Relaxed structures from a DFT study of the C vacancy at the perfect screw dislocation in SiC (F-43m)

They can include metastable forms and reference structures, such as a clean host or a free molecule. Learned potentials proposed many of the starting structures, and made any amorphous part.

The defect in the dipole's cell (C287Si288, charge +2), relaxed in r2SCAN:
575
Lattice="16.3671 -15.1168 1.5399 15.8743 15.1168 -1.5401 0 0 12.3218" pbc="T T T"
Si 23.154 7.869 -0.75
C 10.635 7.201 -0.576
C 21.362 7.267 -0.593
Si 10.639 5.31 -0.521
Si 12.419 7.834 -0.467
Si 19.551 10.424 -0.461
C 14.235 4.709 -0.38
C 19.582 4.757 -0.435
Si 16.007 5.359 -0.374
C 15.999 7.245 -0.41
Si 17.777 7.893 -0.439
C 12.413 9.724 -0.442
C 17.769 9.779 -0.399
Si 14.192 10.367 -0.368
Si 14.261 2.823 -0.267
C 14.168 12.255 -0.259
Si 15.936 12.91 -0.225
Si 17.87 0.34 -0.025
Si 26.068 0.307 0.022
Si 31.33 0.307 0.013
C 15.87 14.796 -0.032
C 10.927 -0.392 0.054
Si 23.261 0.315 0.078
Si 4.422 0.367 0.07
C 19.768 -2.816 0.324
Si 10.879 -2.28 0.3
C 4.372 2.247 0.3
Si 27.711 2.798 0.326
Si 21.53 -2.175 0.401
C 25.901 2.144 0.428
C 9.13 -2.992 0.526
Si 6.147 2.866 0.506
Si 9.096 -4.819 0.602
C 6.142 4.754 0.586
C 23.399 -5.338 0.671
Si 24.067 5.345 0.688
C 24.066 7.227 0.735
C 7.285 -5.367 0.84
Si 7.936 5.337 0.818
C 7.941 7.23 0.772
Si 25.183 -4.741 0.899
C 22.271 4.756 0.904
Si 9.734 7.827 0.922
C 25.166 -2.787 0.976
Si 22.268 2.892 0.982
Si 20.462 7.907 0.983
C 20.46 9.795 1.033
Si 5.423 -2.138 1.145
C 8.273 -0.463 1.125
C 9.805 2.145 1.077
C 11.55 4.687 1.065
Si 13.328 5.329 1.133
Si 18.68 5.388 1.111
C 13.319 7.217 1.091
C 18.679 7.271 1.084
Si 15.098 7.862 1.13
Si 11.52 10.342 1.087
C 3.65 -2.801 1.201
Si 26.969 -2.25 1.215
C 20.504 2.24 1.216
Si 11.574 2.797 1.18
C 16.908 4.738 1.176
C 15.087 9.749 1.164
Si 16.864 10.398 1.167
C 15.166 2.195 1.313
Si 16.926 2.853 1.287
C 16.836 12.284 1.281
C 26.883 -0.367 1.508
Si 1.75 0.338 1.548
Si 9.949 0.266 1.466
Si 15.228 0.31 1.522
Si 20.517 0.359 1.474
C 5.318 -0.258 1.578
C 13.479 -0.349 1.566
C 18.779 -0.296 1.551
Si 28.689 0.29 1.564
C 15.402 -12.924 1.747
Si 17.175 -12.268 1.772
C 17.086 -2.834 1.777
Si 13.52 -2.235 1.754
Si 18.847 -2.182 1.797
C 28.606 2.166 1.812
Si 3.475 2.872 1.842
C 17.152 -10.382 1.879
Si 13.581 -9.79 1.916
Si 18.93 -9.737 1.943
Si 15.347 -7.257 1.922
C 15.336 -5.37 1.887
Si 17.11 -4.723 1.888
C 11.757 -2.888 1.856
C 11.792 -10.438 1.981
C 13.566 -7.905 1.956
C 18.924 -7.848 1.97
C 20.706 -5.319 2.023
Si 11.765 -4.772 1.96
Si 8.182 -2.25 2.012
Si 9.986 -7.285 2.12
Si 20.707 -7.214 2.069
C 9.986 -5.409 2.122
C 22.508 -2.793 2.061
Si 6.998 0.443 2.109
C 7.053 2.307 2.099
Si 24.983 2.83 2.113
Si 22.495 -4.705 2.155
C 24.984 4.704 2.162
Si 23.158 7.881 2.329
Si 6.378 -4.696 2.444
C 8.857 4.697 2.43
C 26.103 -5.401 2.455
C 6.386 -2.796 2.54
Si 23.129 0.456 2.52
C 23.182 2.313 2.494
Si 8.858 2.803 2.497
Si 21.362 5.393 2.489
C 10.635 7.204 2.507
C 21.366 7.271 2.485
Si 24.302 -2.251 2.577
C 19.585 4.76 2.64
Si 10.643 5.314 2.561
Si 12.419 7.835 2.614
Si 17.775 7.891 2.641
C 12.412 9.723 2.64
Si 19.548 10.419 2.62
C 27.877 -2.886 2.733
Si 19.591 2.883 2.747
C 14.229 4.706 2.701
Si 16.003 5.358 2.706
C 15.996 7.244 2.671
C 17.766 9.777 2.682
Si 14.19 10.368 2.714
Si 2.729 -2.177 2.806
Si 29.648 -2.237 2.842
C 12.481 2.163 2.786
C 17.835 2.226 2.848
Si 14.252 2.818 2.814
C 14.168 12.256 2.825
Si 15.936 12.911 2.86
C 29.605 -0.35 3.043
C 10.734 -0.375 3.139
C 2.629 -0.294 3.055
C 16.143 -0.32 3.092
C 21.461 -0.254 3.062
Si 12.535 0.281 3.053
Si 17.886 0.344 3.053
Si 31.359 0.31 3.084
Si 4.366 0.358 3.141
C 15.877 14.798 3.057
Si 26.095 0.282 3.157
C 18.073 -12.893 3.29
Si 14.512 -12.295 3.324
C 14.424 -2.863 3.31
Si 16.185 -2.207 3.282
C 14.479 -10.41 3.432
Si 16.258 -9.76 3.429
Si 14.441 -4.749 3.419
C 19.774 -2.801 3.4
Si 10.836 -2.251 3.38
C 4.371 2.248 3.381
Si 27.713 2.808 3.417
C 19.826 -10.36 3.491
C 16.246 -7.873 3.463
Si 12.673 -7.28 3.514
Si 18.025 -7.229 3.494
C 12.668 -5.398 3.486
C 18.016 -5.338 3.454
Si 19.794 -4.699 3.517
Si 21.542 -2.152 3.464
C 24.421 -0.463 3.461
C 25.936 2.154 3.517
Si 10.9 -9.797 3.57
Si 21.607 -9.732 3.631
C 10.892 -7.922 3.616
C 21.606 -7.848 3.641
C 9.047 -2.82 3.602
Si 6.136 2.92 3.597
C 23.404 -5.365 3.749
Si 9.066 -4.741 3.679
C 6.137 4.781 3.673
Si 23.397 -7.255 3.799
Si 24.063 5.356 3.77
C 24.065 7.234 3.814
C 7.281 -5.347 3.921
Si 7.939 5.34 3.9
C 7.941 7.228 3.855
Si 25.217 -4.828 3.979
C 25.253 -2.995 4.042
C 22.265 4.771 4
Si 9.737 7.818 4.02
Si 22.255 2.91 4.054
C 11.543 4.679 4.15
Si 20.458 7.904 4.065
C 20.454 9.787 4.115
Si 5.423 -2.159 4.224
C 9.785 2.118 4.181
Si 13.325 5.325 4.216
Si 18.679 5.386 4.19
C 13.316 7.215 4.174
C 18.677 7.268 4.163
Si 15.096 7.861 4.212
C 15.086 9.749 4.247
Si 11.519 10.332 4.178
Si 16.864 10.399 4.25
C 3.647 -2.811 4.281
Si 27.007 -2.285 4.29
C 20.497 2.265 4.299
Si 11.564 2.783 4.269
C 16.907 4.737 4.255
C 15.165 2.195 4.388
Si 16.925 2.853 4.364
C 16.836 12.286 4.365
Si 20.533 0.4 4.527
C 13.478 -0.352 4.612
C 27.055 -0.392 4.555
C 5.257 -0.293 4.636
C 18.803 -0.287 4.643
Si 1.757 0.339 4.641
Si 15.225 0.309 4.582
Si 28.755 0.281 4.636
Si 6.979 0.416 4.626
Si 9.902 0.242 4.725
C 15.413 -12.922 4.827
Si 13.516 -2.237 4.822
Si 17.182 -12.267 4.852
C 11.753 -2.893 4.913
C 17.094 -2.828 4.86
Si 18.858 -2.178 4.879
C 28.625 2.164 4.89
Si 3.476 2.873 4.926
C 17.155 -10.381 4.96
Si 13.585 -9.783 5
Si 18.931 -9.738 5.023
C 13.571 -7.9 5.039
Si 15.349 -7.253 5.004
C 15.34 -5.366 4.969
Si 11.764 -4.774 5.028
Si 17.113 -4.719 4.969
C 11.803 -10.428 5.065
C 18.923 -7.851 5.05
Si 20.704 -7.222 5.147
C 20.699 -5.331 5.099
C 22.489 -2.826 5.115
C 24.41 -0.493 5.124
Si 9.986 -7.282 5.183
C 9.984 -5.407 5.171
Si 22.485 -4.726 5.221
C 7.042 2.239 5.158
Si 24.99 2.814 5.159
C 24.973 4.695 5.238
Si 8.175 -2.301 5.269
Si 23.153 7.875 5.412
Si 6.367 -4.709 5.532
Si 24.302 -2.334 5.462
C 8.847 4.691 5.511
C 26.108 -5.424 5.562
C 6.367 -2.823 5.642
C 8.265 -0.471 5.611
C 23.168 2.256 5.555
Si 8.838 2.796 5.577
Si 10.639 5.308 5.647
Si 21.354 5.402 5.571
C 10.634 7.197 5.597
C 21.361 7.273 5.569
C 19.579 4.764 5.724
Si 12.418 7.832 5.7
Si 17.777 7.892 5.722
C 12.411 9.72 5.73
Si 19.551 10.423 5.701
C 27.881 -2.901 5.831
Si 23.055 0.462 5.809
Si 19.577 2.889 5.832
C 14.235 4.71 5.782
Si 16.007 5.359 5.787
C 15.999 7.245 5.752
C 17.769 9.779 5.764
Si 14.188 10.365 5.799
Si 2.732 -2.171 5.889
Si 29.646 -2.241 5.932
C 12.5 2.166 5.868
C 17.826 2.226 5.927
Si 14.261 2.824 5.894
C 14.162 12.253 5.915
Si 15.93 12.909 5.945
Si 26.053 0.242 6.047
C 29.617 -0.354 6.141
C 2.656 -0.288 6.147
Si 12.62 0.281 6.13
Si 17.87 0.343 6.132
C 15.866 14.795 6.146
C 10.926 -0.391 6.215
C 16.122 -0.319 6.167
C 21.451 -0.28 6.206
Si 31.358 0.308 6.177
Si 4.421 0.367 6.234
C 18.075 -12.891 6.373
Si 14.519 -12.292 6.405
C 14.414 -2.86 6.389
Si 16.178 -2.206 6.36
C 14.484 -10.409 6.513
Si 16.26 -9.76 6.51
C 16.247 -7.873 6.543
C 18.017 -5.34 6.534
Si 14.436 -4.747 6.499
C 19.781 -2.805 6.48
Si 10.879 -2.279 6.461
C 4.372 2.248 6.462
Si 27.697 2.785 6.483
C 19.827 -10.358 6.573
Si 10.894 -9.796 6.647
Si 12.669 -7.277 6.595
Si 18.025 -7.23 6.574
C 12.66 -5.393 6.567
Si 19.794 -4.704 6.595
Si 21.559 -2.188 6.553
C 25.903 2.114 6.569
Si 21.606 -9.725 6.721
C 10.882 -7.911 6.696
C 21.605 -7.842 6.725
C 9.129 -2.99 6.687
Si 6.147 2.866 6.668
C 6.142 4.755 6.747
C 23.397 -5.355 6.827
Si 9.096 -4.816 6.763
Si 24.063 5.348 6.85
Si 23.398 -7.249 6.879
C 7.939 7.233 6.935
C 24.064 7.228 6.896
C 7.285 -5.363 7.002
Si 25.192 -4.774 7.045
Si 7.936 5.338 6.98
C 25.188 -2.882 7.084
Si 22.229 2.914 7.147
C 22.262 4.766 7.072
Si 9.729 7.836 7.095
Si 20.462 7.906 7.148
C 9.805 2.146 7.24
C 11.55 4.688 7.231
C 18.679 7.27 7.246
C 20.461 9.794 7.196
Si 5.422 -2.138 7.307
C 8.272 -0.462 7.286
Si 11.575 2.797 7.343
C 16.909 4.737 7.338
Si 13.329 5.328 7.297
Si 18.68 5.387 7.275
C 13.319 7.216 7.257
Si 15.098 7.861 7.293
C 15.087 9.748 7.329
Si 11.508 10.347 7.256
Si 16.864 10.396 7.331
C 3.649 -2.802 7.364
Si 26.968 -2.263 7.355
C 20.48 2.254 7.377
C 16.833 12.282 7.446
C 15.167 2.194 7.474
Si 16.926 2.853 7.45
C 26.929 -0.383 7.589
Si 9.949 0.267 7.628
Si 20.48 0.385 7.643
C 5.317 -0.258 7.741
C 13.479 -0.35 7.726
C 18.767 -0.294 7.714
Si 1.747 0.338 7.718
Si 15.229 0.309 7.683
Si 28.686 0.277 7.69
C 15.414 -12.922 7.91
Si 17.181 -12.266 7.934
C 17.088 -2.834 7.937
Si 13.52 -2.236 7.915
C 17.155 -10.38 8.041
C 15.337 -5.37 8.047
Si 17.11 -4.723 8.048
C 11.757 -2.888 8.017
Si 18.85 -2.182 7.955
C 28.605 2.159 7.966
Si 3.475 2.873 8.005
C 11.792 -10.443 8.14
Si 13.579 -9.792 8.077
Si 18.931 -9.737 8.104
C 13.567 -7.906 8.116
C 18.923 -7.849 8.131
Si 15.347 -7.257 8.083
Si 11.765 -4.772 8.121
Si 20.703 -7.217 8.228
C 20.698 -5.326 8.181
C 22.482 -2.815 8.202
Si 8.182 -2.249 8.173
Si 24.98 2.8 8.234
Si 9.985 -7.285 8.281
C 9.986 -5.409 8.283
Si 22.483 -4.717 8.303
Si 6.998 0.444 8.271
C 7.053 2.309 8.261
C 24.972 4.685 8.314
Si 23.157 7.878 8.492
C 26.089 -5.385 8.633
Si 6.378 -4.696 8.606
Si 24.273 -2.27 8.571
C 23.151 2.287 8.631
C 8.857 4.7 8.592
C 6.386 -2.796 8.702
Si 8.859 2.805 8.659
Si 10.642 5.319 8.725
Si 21.362 5.386 8.662
C 10.632 7.215 8.674
C 21.366 7.266 8.653
C 24.4 -0.469 8.782
C 19.584 4.759 8.809
C 15.998 7.242 8.832
Si 12.418 7.839 8.778
Si 17.776 7.89 8.803
C 12.407 9.728 8.805
C 17.768 9.775 8.843
Si 19.549 10.418 8.781
C 27.849 -2.881 8.908
Si 23.003 0.497 8.898
C 12.482 2.161 8.947
Si 19.586 2.883 8.926
C 14.231 4.704 8.863
Si 16.005 5.356 8.868
Si 14.187 10.368 8.877
Si 2.728 -2.178 8.97
Si 29.623 -2.239 9.011
C 17.833 2.224 9.014
Si 14.254 2.816 8.976
C 14.156 12.257 8.99
Si 15.927 12.91 9.022
C 29.55 -0.353 9.221
C 2.627 -0.295 9.222
C 21.398 -0.269 9.238
Si 12.536 0.28 9.213
Si 17.881 0.341 9.224
Si 26.019 0.271 9.176
C 15.857 14.796 9.223
C 10.735 -0.375 9.3
C 16.139 -0.322 9.253
Si 31.327 0.306 9.258
Si 4.364 0.357 9.305
Si 16.184 -2.209 9.442
C 18.073 -12.893 9.454
Si 14.506 -12.298 9.481
C 14.423 -2.866 9.47
Si 10.836 -2.252 9.541
C 4.37 2.249 9.543
C 14.477 -10.413 9.593
Si 16.256 -9.762 9.589
C 16.245 -7.875 9.624
C 12.666 -5.402 9.647
C 18.015 -5.34 9.615
Si 14.439 -4.752 9.579
C 19.771 -2.805 9.562
Si 21.536 -2.16 9.618
Si 27.691 2.794 9.561
C 19.827 -10.358 9.652
Si 10.893 -9.808 9.724
Si 12.67 -7.285 9.674
Si 18.023 -7.231 9.654
Si 19.791 -4.701 9.677
C 25.909 2.133 9.653
Si 21.607 -9.729 9.792
C 10.888 -7.93 9.775
C 21.606 -7.843 9.802
Si 9.066 -4.743 9.84
C 9.047 -2.821 9.763
Si 6.136 2.922 9.759
C 6.138 4.785 9.834
C 23.395 -5.35 9.91
Si 24.064 5.339 9.93
Si 23.397 -7.247 9.96
C 7.94 7.24 10.016
C 24.064 7.222 9.974
C 7.281 -5.35 10.083
Si 25.185 -4.771 10.141
Si 7.94 5.346 10.061
C 25.173 -2.872 10.195
C 22.272 4.739 10.17
Si 9.73 7.843 10.178
Si 20.459 7.902 10.228
C 9.786 2.118 10.341
Si 22.256 2.865 10.265
C 11.545 4.678 10.309
C 13.318 7.214 10.333
C 18.677 7.267 10.326
C 20.454 9.785 10.277
Si 11.512 10.349 10.337
C 3.649 -2.813 10.442
Si 5.424 -2.16 10.385
Si 11.565 2.782 10.43
C 16.908 4.736 10.418
Si 13.326 5.324 10.376
Si 18.679 5.385 10.356
Si 15.098 7.861 10.371
C 15.088 9.749 10.405
Si 16.866 10.398 10.408
Si 26.952 -2.265 10.453
C 20.496 2.242 10.473
Si 16.926 2.852 10.53
C 16.838 12.286 10.521
C 15.166 2.193 10.551
C 26.856 -0.38 10.733
Si 15.225 0.307 10.745
Si 20.537 0.367 10.75
C 13.477 -0.354 10.774
C 5.259 -0.293 10.797
C 18.791 -0.291 10.809
Si 1.746 0.337 10.804
Si 28.661 0.281 10.803
Si 6.98 0.416 10.786
Si 9.903 0.242 10.886
C 15.402 -12.925 10.989
Si 17.175 -12.27 11.013
C 17.089 -2.832 11.021
Si 13.516 -2.239 10.982
Si 18.852 -2.179 11.042
C 28.596 2.16 11.048
C 17.152 -10.383 11.121
C 15.337 -5.37 11.131
Si 17.111 -4.722 11.131
C 11.753 -2.896 11.074
Si 3.473 2.873 11.088
C 11.794 -10.439 11.222
Si 13.578 -9.79 11.157
Si 18.93 -9.738 11.184
C 13.567 -7.905 11.199
C 18.924 -7.849 11.212
Si 15.346 -7.257 11.164
Si 11.763 -4.777 11.189
Si 9.984 -7.289 11.343
Si 20.706 -7.219 11.308
C 9.983 -5.412 11.332
C 20.7 -5.323 11.262
C 22.472 -2.8 11.284
C 7.042 2.24 11.319
Si 24.979 2.796 11.314
Si 22.488 -4.72 11.388
Si 8.176 -2.301 11.43
C 24.975 4.682 11.399
C 26.089 -5.374 11.719
Si 6.368 -4.711 11.693
Si 24.246 -2.279 11.671
C 23.214 2.155 11.729
Si 8.839 2.797 11.736
C 8.848 4.693 11.67
Si 21.359 5.392 11.734
C 6.368 -2.824 11.803
C 8.266 -0.472 11.772
C 27.853 -2.878 11.99
Si 2.734 -2.172 12.047
C 12.5 2.165 12.028
Si 19.588 2.879 12.001
Si 29.629 -2.238 12.091
C 17.829 2.224 12.093
C 29.557 -0.351 12.302
C 2.657 -0.288 12.303
C 16.12 -0.32 12.331
C 21.46 -0.313 12.316
Si 12.62 0.28 12.291
C 18.07 -12.893 12.534
Si 16.176 -2.207 12.521
Si 14.505 -12.299 12.562
C 14.413 -2.861 12.55
C 14.476 -10.414 12.673
C 19.827 -10.357 12.734
Si 16.256 -9.763 12.67
C 16.245 -7.877 12.704
Si 18.023 -7.232 12.735
C 12.658 -5.395 12.728
C 18.015 -5.344 12.696
Si 14.434 -4.749 12.66
Si 10.891 -9.802 12.804
Si 12.667 -7.28 12.755
Si 19.791 -4.706 12.762
Si 21.606 -9.722 12.883
C 10.881 -7.916 12.856
C 21.608 -7.836 12.887
Si 23.4 -7.242 13.044
